DFT results

Crystal; Space group; Case; Theory; Remark; Result
wurtzite LiF; P6₃mc; +2% biaxial strain parallel to (0001), zero out-of-plane strain; PET-OMAD-S (machine-learned potential); -; "ΔE vs. the undeformed cell 2.954 meV/atom; average in-plane stress (tensile positive) 2.251 GPa"
Mo2S3Se; P3m1; +3% uniaxial strain along [1-100]; PBE+D3(BJ); -; "ΔE vs. the undeformed cell 9.728 meV/atom; uniaxial tensile stress (negative in compression) 5.690 GPa"
GeSiN₂O; P2₁; ε_[010] = +2%, uniaxial; PET-OMAD-S (machine-learned potential); -; "ΔE vs. the undeformed cell 4.259 meV/atom; uniaxial tensile stress (negative in compression) 5.272 GPa"
Nb₂O₅; Pmmn; +2.25% biaxial strain parallel to (010), zero out-of-plane strain; SevenNet-0+D3(BJ) (machine-learned potential); -; "ΔE vs. the undeformed cell 12.04 meV/atom; average in-plane stress (tensile positive) 5.432 GPa"
Cd4Hg2SeTe5; P3m1; -1.2% biaxial strain in the (0001) plane; MACE-MPA-0 (machine-learned potential); -; "ΔE vs. the undeformed cell 2.182 meV/atom; average in-plane stress (tensile positive) -0.824 GPa"
Ru2CoNiSi8; Cm; -1% uniaxial strain along [001]; PET-OMat-S (machine-learned potential); -; "ΔE vs. the undeformed cell 0.628 meV/atom; uniaxial tensile stress (negative in compression) -1.494 GPa"
Cs₂SnGeBr₆; P4/m; biaxial ε∥ = +1.6%, (100) plane; SevenNet-l3i5 (machine-learned potential); -; "ΔE vs. the undeformed cell 2.098 meV/atom; average in-plane stress (tensile positive) 0.533 GPa"
ferroelectric LiTaO₃; R3c; biaxial ε∥ = +2.4%, (112̄0) plane; DFT-LDA; -; "ΔE vs. the undeformed cell 10.98 meV/atom; average in-plane stress (tensile positive) 6.923 GPa"
ordered Mg₀.₃₇₅Zn₀.₆₂₅O; Pm; ε_[001] = +1%, uniaxial; rigid-ion Morse (force field); -; "ΔE vs. the undeformed cell 0.392 meV/atom; uniaxial tensile stress (negative in compression) 1.070 GPa"
rock salt ZnO; -; +1% biaxial strain parallel to (001), zero out-of-plane strain; rigid-ion Morse (force field); -; "ΔE vs. the undeformed cell 2.411 meV/atom; average in-plane stress (tensile positive) 4.123 GPa"
ordered In₀.₂Ga₀.₈As; Imm2; biaxial ε∥ = -1%, (001) plane; DFT (PBE); -; "ΔE vs. the undeformed cell 1.646 meV/atom; average in-plane stress (tensile positive) -0.999 GPa"
InGa3O6; Cm; +3% biaxial strain in the (001) plane; DFT (PBE); -; "ΔE vs. the undeformed cell 17.46 meV/atom; average in-plane stress (tensile positive) 7.838 GPa"
Ta₃SnS₆; P6₃/mcm; biaxial ε∥ = -1.6%, (112̄0) plane; MACE-MPA-0 (machine-learned potential); -; "ΔE vs. the undeformed cell 4.390 meV/atom; average in-plane stress (tensile positive) -2.080 GPa"
Sn3Ge4Si3; Cm; +2% biaxial strain in the (11-20) plane; r2SCAN meta-GGA; -; "ΔE vs. the undeformed cell 8.179 meV/atom; average in-plane stress (tensile positive) 2.694 GPa"
Sc₂CS; P3m1; biaxial ε∥ = -2.25%, (0001) plane; PET-OMat-S (machine-learned potential); -; "ΔE vs. the undeformed cell 7.128 meV/atom; average in-plane stress (tensile positive) -2.587 GPa"
ordered Sn₀.₅Ge₀.₂₅Si₀.₂₅; P4̄m2; biaxial ε∥ = +0.5%, (001) plane; PBE+D3(BJ); -; "ΔE vs. the undeformed cell 0.347 meV/atom; average in-plane stress (tensile positive) 0.410 GPa"
ordered Ge₀.₂₅Si₀.₇₅O₂; C2; biaxial ε∥ = -0.5%, (001) plane; rigid-ion Morse (force field); -; "ΔE vs. the undeformed cell 0.096 meV/atom; average in-plane stress (tensile positive) -0.236 GPa"
ordered W₀.₇₅Mo₀.₂₅Se₂; Imm2; biaxial ε∥ = -0.5%, (001) plane; CHGNet 0.3.0+D3(BJ) (machine-learned potential); -; "ΔE vs. the undeformed cell 0.281 meV/atom; average in-plane stress (tensile positive) -0.487 GPa"
Hf3Ni2Si3; Cmcm; +2% biaxial strain in the (001) plane, other dimensions held; MACE-MPA-0 (machine-learned potential); -; "ΔE vs. the undeformed cell 13.54 meV/atom; average in-plane stress (tensile positive) 6.747 GPa"
ScGa₂AlO₆; R3; biaxial ε∥ = -3%, (0001) plane; DFT (PBE); doubtful; ΔE vs. the undeformed cell 26.48 meV/atom
Ti₅C₂N₃; R3̄m; biaxial ε∥ = -1%, (0001) plane; MACE-MPA-0 (machine-learned potential); -; "ΔE vs. the undeformed cell 3.317 meV/atom; average in-plane stress (tensile positive) -5.471 GPa"
PtBiSb; R3; biaxial ε∥ = -1.5%, (0001) plane; PET-MAD-S 1.6 (machine-learned potential); -; "ΔE vs. the undeformed cell 5.680 meV/atom; average in-plane stress (tensile positive) -2.540 GPa"
FeCoNi2; Pmm2; +2.4% biaxial strain in the (100) plane, other dimensions held; MEAM (force field); -; "ΔE vs. the undeformed cell 16.64 meV/atom; average in-plane stress (tensile positive) 9.316 GPa"
Y₂Sc₃N₅; C2/m; biaxial ε∥ = +1.5%, (001) plane; PET-MAD-S 1.6 (machine-learned potential); -; "ΔE vs. the undeformed cell 6.741 meV/atom; average in-plane stress (tensile positive) 5.493 GPa"
WSe₂; -; sheet, biaxially strained in plane by +1%; GFN1-xTB (tight binding); -; "ΔE vs. the undeformed cell 2.352 meV/atom; mean in-plane stress (σxx + σyy)/2 (negative in compression) 1.182 N/m"
polar orthorhombic HfO₂; Pca2₁; biaxial ε∥ = +0.8%, (010) plane; PET-OMat-S (machine-learned potential); -; "ΔE vs. the undeformed cell 1.689 meV/atom; average in-plane stress (tensile positive) 2.924 GPa"
ordered Ge₀.₅Si₀.₅O₂; P4̄2₁m; +2.4% biaxial strain parallel to (100), zero out-of-plane strain; DFT (PBEsol); doubtful; ΔE vs. the undeformed cell 19.54 meV/atom
Hf₂ZrTiO₈; Cmmm; biaxial ε∥ = +2.4%, (010) plane; DFT (PBEsol); -; "ΔE vs. the undeformed cell 22.10 meV/atom; average in-plane stress (tensile positive) 12.12 GPa"
AuCu3Sn4; P2/m; +3% uniaxial strain along [100], other dimensions held; DFT (PBEsol); -; "ΔE vs. the undeformed cell 7.965 meV/atom; uniaxial tensile stress (negative in compression) 4.492 GPa"
LaPd₃Se₄; Pm3̄n; +1.5% biaxial strain parallel to (110), zero out-of-plane strain; PET-MAD-S 1.6 (machine-learned potential); -; "ΔE vs. the undeformed cell 6.391 meV/atom; average in-plane stress (tensile positive) 2.968 GPa"
SiO₂; Fd3̄m; +2% biaxial strain parallel to (110), zero out-of-plane strain; non-SCC DFTB (tight binding); -; "ΔE vs. the undeformed cell 14.52 meV/atom; average in-plane stress (tensile positive) 6.899 GPa"
WMoSe4; -; sheet, +3.6% uniaxial strain in its plane, at right angles to a shortest lattice vector, other dimensions held; GFN1-xTB (tight binding); -; "ΔE vs. the undeformed cell 10.90 meV/atom; uniaxial stress (tension positive) 2.905 N/m"